Calculated properties

We ran PBEsol+DMFT at 600 K with U = 10 eV and no U on the anions, paramagnetic, at long wavelengths on Fe3WO6 (P1) (u: 10.0, double counting: following, bands: pbesol, kelvin: 600, wavelength: 633) and found that its long-wavelength refractive index from DMFT is 2.28.

We ran r2SCAN+DMFT at 600 K with no U on the anions, paramagnetic, at long wavelengths on Ni5O4(O2) (#166) (double counting: following, bands: r2scan, kelvin: 600, wavelength: 633) and found that its long-wavelength refractive index from DMFT is 2.04.

When the iron vanadium oxide FeVO4 (#12) (double counting: following, bands: pbesol, kelvin: 600, wavelength: 633) is calculated with PBEsol+DMFT at 600 K with no U on the anions, paramagnetic, at long wavelengths, the long-wavelength refractive index from DMFT is 2.51.